Simulation summary

At the RPBE level, ScGaP2 (space group P3m1) shows a m<sub>e</sub>* of 0.82 m₀.

At the PBEsol level, a sheet of SnO shows a m<sub>e</sub>* of 0.59 m₀.

According to PBE+D3(BJ), hexagonal WSSe (space group No. 187) (remark: doubtful) has a m<sub>e</sub>* of 0.44 m₀.

At the r2SCAN+D3(BJ) level, orthorhombic sodium bismuth sulfide (NaBiS<sub>2</sub>) (space group No. 66) (remark: doubtful) shows a m<sub>e</sub>* of 0.20 m₀.

At the r²SCAN level, trigonal Sr<sub>3</sub>In<sub>3</sub>Si<sub>2</sub>TaO<sub>14</sub> (space group No. 150) shows a m<sub>e</sub>* of 0.49 m₀.

According to PBEsol, InGa2AlO6 (space group R3) has a m<sub>e</sub>* of 0.25 m₀.

At the LDA level, orthorhombic zirconium germanate (ZrGeO<sub>4</sub>) (space group No. 31) (ε<sub>biax</sub> = +3% in the (100) plane, all other strains zero) shows a m<sub>e</sub>* of 0.36 m₀.

According to optB88-vdW, cubic Ba<sub>2</sub>ZrPbO<sub>6</sub> (space group No. 225) has a m<sub>e</sub>* of 0.35 m₀.